{"compound": "a-SiO2 surface with OH coverage of 4.1 nm⁻²", "system": "etch step (*O)SiCl3 + HF(g) → *OH + SiCl3F(g) (HF breaking the last Si-O back bond; once the site has reacted with 2 HCl), cleavage of the 1.61 Å bond of the Si initially coordinated by O at 1.61 Å and Cl at 2.01, 2.03 and 2.04 Å, cell area 1.45 nm²", "method": "HSE06-D3(BJ)//r²SCAN+rVV10 with a CCSD(T) cluster correction", "remark": "not checked against measurements; one patch of a glass that a learned potential made; one site of one small amorphous model; the surface is metastable, as it has a lower form", "binding energy of the reactant to the surface (negative if bound) [eV]": -0.60, "ΣE(isolated products) − ΣE(isolated reactants) [eV]": 0.00, "adsorbed product complex energy with respect to the isolated reactants [eV]": -0.32}
{"compound": "Si nitride Si-N bond cleavage by HF2⁻ (SiF3-NHSi(OH)3 cluster, aqueous phase)", "system": "microsolvated by 3 extra waters, 1 mol/L etchant, associative route", "method": "PBE0-D3(BJ)/SMD//B3LYP-D4", "remark": "this method missed its lab check; the vibrations don't confirm a saddle", "ΔG‡(TS1) vs. separated reactants (Si–F formation + H transfer, 25 °C) [kJ mol⁻¹]": 15.1}
{"compound": "PH3/α-Al2O3(0001) (clean surface)", "system": "molecularly adsorbed at 0.73 per nm²", "method": "RPA+rSE@PBEsol//r²SCAN+rVV10", "remark": "not checked against measurements", "adsorption energy, defined as E(adsorbate/surface) − E(surface) − E(free adsorbate) [eV]": -0.95}
{"compound": "atomic Si adsorbed on Si-terminated HfSi(210) (axes b < c < a)", "method": "rev-vdW-DF2", "nearest-neighbour distance from adsorbate Si to surface Si [Å]": 2.30, "d_min(Si–Hf), adsorbate Si to surface Hf [Å]": 2.93}
{"compound": "gaseous Sn(O2CH)2", "system": "name: bis(formato)tin", "method": "ωB97M-V//ωB97X-D3(BJ)", "Sn-centred 5p character of the orbital holding the additional electron in the structurally rearranged anion [%]": 94, "spatial extent (rms radius) of the excess-electron orbital in the anion at its rearranged geometry [Å]": 2.0}
{"compound": "Si–Ge bond cleavage in Si(GeH3)3-GeH3 (a cluster model of SiGe) by HF in aqueous solution", "system": "microsolvated by 3 extra waters, 1 mol/L etchant, associative route", "method": "ωB97M-V/SMD//B3LYP-D4", "remark": "this method missed its lab check; rough, as its top isn't a saddle; ωB97M-V's barriers for Ge and SiGe are far above those from measured etch rates", "ΔG‡(25 °C, largest rise from reactants or any earlier minimum) [kJ mol⁻¹]": 123.2, "log10 of the reaction rate per bond in 1/s from the Eyring equation at 25 °C with 1 M etchant": -8.8, "Eyring log(k_2/M⁻¹ s⁻¹) per bond at 25 °C and infinite dilution": -8.8}
{"compound": "monoclinic hafnium(IV) oxide", "space_group": "P21/c", "system": "F replacing O paired with a H interstitial defect, 3-fold Hf-coordinated O site, mean distance 2.08 Å, total magnetic moment 0 μB for q = +2 and 1 μB for q = +1", "method": "HISS", "remark": "one charge is never the lowest (negative U); the pair isn't bound at some charges; this method missed its lab check", "(+2/+1) defect level above the top of the valence band [eV]": 6.07, "(+2/+1) defect level below the bottom of the conduction band [eV]": 0.51}
{"compound": "gaseous HfCl4(PH3)⁺", "system": "doublet, cation of: tetrachloro(phosphine)hafnium", "method": "ωB97X-D3(BJ)", "maximum bond angle θ(Cl-Hf-P) [degrees]": 179}
{"compound": "a free-standing (011) film of 8 cation layers cut from polar orthorhombic (Pca21) ZrO2", "system": "polar axis c, with 4 H2O taken up on each face per 38 Å² cell", "method": "r²SCAN+rVV10", "remark": "the same calculation in HSE06 missed its lab check; some molecules are loosely bound and turn easily; sensitive to the arrangement of H; the k-mesh can miss a band edge", "bulk-referenced ionization potential of the positively polarized surface [eV]": 5.85, "bulk-referenced IP on the negative side of the polarization [eV]": 6.72}
{"compound": "β-Si3N4(0001) surface with 6.0 NH2/nm² and 6.0 NH/nm²", "system": "reaction N-SiH2(NEt2)* + H → N-SiH(NEt2)* + H2 (hydrogen abstraction by a radical; following N-H* + SiH2(NEt2)2 → N-SiH2(NEt2)* + HNEt2; the grafted Si is bonded to one NH of the surface), in-plane supercell area of 1.50 nm²", "method": "r²SCAN+rVV10", "reaction zero-point energy change ΔZPE (infinitely separated reactants to infinitely separated products) [eV]": 0.02}
{"compound": "oxidation of the SiGeSn model compound Si(SiH3)(SnH3)(OH)–H at the Si–H bond with HO2⁻ in aqueous solution", "system": "1 M etchant, +3 explicit H2O, multi-step oxidation", "method": "B3LYP-D4/C-PCM", "remark": "this method missed its lab check", "G(top) − G(bottom) at 25 °C for the two points that set the ωB97M-V barrier [kJ mol⁻¹]": 67.6}
{"compound": "an isolated pair of neutral Ni and Ga atoms", "system": "lowest electronic state found, relative to the separate atoms", "method": "scalar-relativistic LDA", "remark": "not checked against measurements", "V(r = 1.2 Å) [eV]": 31.43, "V(r = 1.3 Å) [eV]": 17.70, "V(r = 1.4 Å) [eV]": 9.280, "V(r = 1.5 Å) [eV]": 4.058, "V(r = 1.6 Å) [eV]": 0.824, "V(r = 1.8 Å) [eV]": -2.305}